DFT results

Calculations on a neutral O vacancy (site 1 of 2) in Sc2IrO6 (P42/mnm) (36-atom cell, from the pure elements) with DFT-r2SCAN yield a defect formation enthalpy ΔHf of 2.6 eV.
With PET-OMat-S (machine-learned potential), we obtain for a neutral N vacancy (next to 3 Sc and 3 Y) in YScN2 (P-3m1) (48-atom cell, from the pure elements) a defect formation enthalpy ΔHf of 3.2 eV.